Calculated properties

According to PBE0-D3(BJ) on r²SCAN+rVV10 geometries, the reaction Si-O + H2S → Si-SH + H-O of one molecule with one Si-O bond in SiO2 glass with six Si atoms per OH group (represented by Si36O75H6) (one scissile bond of 1.61 Å selected for a low-lying transition state, with 4 O around the target Si and 2 Si around the leaving O, whose other bond is at 140° to it) (remark: the glass is a bond-switching model) has a calculated E_g (Γ point, unreacted cell without the molecule) of 8.32 eV, a calculated zone-centre energy gap of the cell before the neighbouring molecule reacts of 6.43 eV and a calculated zone-centre energy gap of the cell at the product geometry of 6.94 eV.

At the PBE0-D3(BJ) on r²SCAN+rVV10 geometries level, the reaction Si-O + HBr → Si-Br + H-O of one molecule with one Si-O bond in Si4O5N2 glass (scissile bond of 1.62 Å chosen to give a low-energy transition structure, attacked Si center bearing 2 O and 2 N, departing O 2-fold coordinated by Si with a bond angle of 132°) (remark: a learned potential made the glass) shows a calculated E_g (Γ point, unreacted cell without the molecule) of 6.73 eV and a calculated zone-centre energy gap of the cell before the neighbouring molecule reacts of 6.70 eV.

At the PBE0-D3(BJ) on r²SCAN+rVV10 geometries level, the reaction In-O + HBr → In-Br + H-O of one molecule with one In-O bond in In2O3 glass (one representative scissile bond (2.24 Å), attacked In centre bound to 6 O, leaving-group O bound to 4 In at 90°, 110° and 167° to the scissile bond) (remark: a learned potential made the glass) shows a calculated E_g (Γ point, unreacted cell without the molecule) of 2.84 eV.

According to PBE0-D3(BJ) on r²SCAN+rVV10 geometries, the reaction Si-O + CH3OH → Si-OCH3 + H-O of one molecule with one Si-O bond in amorphous SiOCN network in which 11% of the atoms are hydrogen (simulation cell Si40O40N18C10H14) (attack at the Si of one SiO2C2 unit, 1.64 Å bond taken as typical, leaving O shared by 2 Si with a bridging angle of 120°) (remark: the glass is a bond-switching model; the attacked bond doesn't fully break) has a calculated transition-state band gap at Γ of 5.46 eV and a calculated zone-centre energy gap of the cell at the product geometry of 5.74 eV.

At the PBE0-D3(BJ) on r²SCAN+rVV10 geometries level, the reaction Zn-O + H2O → Zn-OH + H-O of one molecule with one Zn-O bond in ZnSnO3 glass (one representative scissile bond (1.99 Å), attacked Zn centre bound to 4 O, leaving-group O bound to 4 Zn at 90°, 109° and 113° to the scissile bond) (remark: a learned potential made the glass) shows a calculated E_g (Γ point, unreacted cell without the molecule) of 3.16 eV, a calculated zone-centre energy gap of the cell before the neighbouring molecule reacts of 3.10 eV and a calculated transition-state band gap at Γ of 2.95 eV.

According to PBE0-D3(BJ) on r²SCAN+rVV10 geometries, the reaction Si-O + HCl → Si-Cl + H-O of one molecule with one Si-O bond in MgSiO3 glass (at one typical 1.62 Å bond of the attacked SiO4 unit, leaving O shared by 1 Si and 2 Mg, its other bonds at 97° and 129° to this one) (remark: a learned potential made the glass) has a calculated E_g (Γ point, unreacted cell without the molecule) of 6.43 eV.

According to PBE0-D3(BJ) on r²SCAN+rVV10 geometries, the reaction Zn-O + HCl → Zn-Cl + H-O of one molecule with one Zn-O bond in InGaZnO4 glass (one typical site, d(Zn–O) = 2.01 Å, ∠Zn–O–X = 107°, 118° and 127° to this bond, attacked Zn coordination 4 O, leaving O coordination 2 Zn + 2 In) (remark: a learned potential made the glass; the molecule falls apart with no barrier) has a calculated zone-centre energy gap of the cell at the product geometry of 3.37 eV.

At the r²SCAN+rVV10 level, the reaction P-O + CH3OH → P-OCH3 + H-O of one molecule with one P-O bond in borophosphosilicate glass with three B and two P to 14 Si (modelled as Si28B6P4O75) (at one 1.56 Å bond picked for a low transition state, with the attacked P bonded to 4 O, and the leaving O to 1 P and 1 Si at an angle of 147° to the bond) (remark: the glass is a bond-switching model; the highest of 2 saddles; the H passes by way of another atom; a higher saddle may lie on the way) shows a calculated transition-state band gap at Γ of 4.87 eV.